[hybrid DFT (HSE06)] wurtzite ZnO with Li on 16.7% of the cation sites and In on 16.7% of the cation sites, stress-free, one quasi-random Zn32Li8In8O48 cell (remark: this method missed its lab check): calculated Eg (counting any defect levels) = 1.88 eV
[hybrid DFT (HSE06)] monoclinic P21/c Hf0.5Zr0.5O2 with uncompensated V_O on 4.69% of the O sites, relaxed lattice parameters and positions (zero stress), one Hf16Zr16O61 SQS, no configurational averaging (remark: not checked against measurements): calculated Eg (counting any defect levels) = 1.62 eV
[DFT (PBEsol)] polar orthorhombic (Pca21) HfO2 with Ce on 12.5% of the cation sites, with the dopants filling adjacent cation planes in turn, normal to the polar phase's c axis, stress-free, Hf28Ce4O64 cell (remark: not checked against measurements): calculated Eg (counting any defect levels) = 2.03 eV
[HSE06 on r²SCAN+rVV10 geometries] P42/nmc tetragonal HfO2, Nd on 6.25% of cation sites, compensating O vacancies on 1.56% of O sites, in-plane lattice fixed to the polar phase's (111) plane at +2% biaxial strain, most stable orientation of this phase, one Hf30Nd2O63 special quasirandom structure (remark: not checked against measurements; the tetragonal cell is distorted, and is tetragonal only on average; 4f levels left out): calculated Eg (counting any defect levels) = 6.07 eV
[DFT (PBEsol)] zinc blende GaN co-doped with 12.5% Ca and 12.5% Ti on the cation sites, relaxed lattice parameters and positions (zero stress), one Ga36Ca6Ti6N48 SQS, no configurational averaging (remark: the same calculation in HSE06 missed its lab check): calculated Eg (counting any defect levels) = 1.48 eV
[HSE06 on r²SCAN+rVV10 geometries] polar orthorhombic (Pca21) Hf0.5Zr0.5O2 with Si on 3.12% of the cation sites and uncompensated vacancies on 1.56% of the O sites, stress-free, one quasi-random Zr16Hf15SiO63 cell, uniform polarization reversal through the tetragonal structure: calculated Eg (at the transition state) = 3.74 eV
[HSE06 on r²SCAN+rVV10 geometries] wurtzite GaN alloyed with Sc at 25% of cation sites, where Sc-containing and Sc-free basal cation planes alternate, free of stress, Ga36Sc12N48 per cell, easiest unconstrained route found for 180° polarization switching in 48 formula units: calculated Eg (at the transition state) = 3.11 eV
[DFT (PBEsol)] tetragonal (P42/nmc) HfO2 with La on 6.25% of the cation sites and Ta on 6.25% of the cation sites, clamped to the polar phase's (001) plane at 0% biaxial strain, in its own lowest orientation, one quasi-random Hf28La2Ta2O64 cell (remark: not checked against measurements; the tetragonal cell is distorted, and is tetragonal only on average): calculated Eg (counting any defect levels) = 3.92 eV
[hybrid DFT (HSE06)] tetragonal (P42/nmc) HfO2 with uncompensated vacancies on 6.25% of the O sites, stress-free, Hf32O60 cell (remark: not checked against measurements; the tetragonal cell is distorted, and is tetragonal only on average): calculated Eg (counting any defect levels) = 1.37 eV
[DFT-LDA] antipolar orthorhombic (Pbca) ZrO2 with Y on 6.25% of the cation sites and compensating vacancies on 1.56% of the O sites, clamped to the polar phase's (111) plane at -2% biaxial strain, in its own lowest orientation, one quasi-random Zr30Y2O63 cell (remark: not checked against measurements): calculated Eg (counting any defect levels) = 3.26 eV
[r²SCAN+rVV10] Al-doped antipolar orthorhombic Pbca ZrO2 with 6.25% Al on the cation sites and 1.56% charge-compensating O vacancies on the O sites, in-plane lattice fixed to the polar phase's (111) plane at +3% biaxial strain, most stable orientation of this phase, one Zr30Al2O63 special quasirandom structure (remark: not checked against measurements): calculated Eg (counting any defect levels) = 4.07 eV
[HSE06 on r²SCAN+rVV10 geometries] polar orthorhombic (Pca21) Hf0.5Zr0.5O2 with Ce on 6.25% of the cation sites, (111) film at -3% biaxial strain, one quasi-random Hf15Zr15Ce2O64 cell, lowest unconstrained path found for polarization reversal in 32 formula units: calculated Eg (at the transition state) = 3.99 eV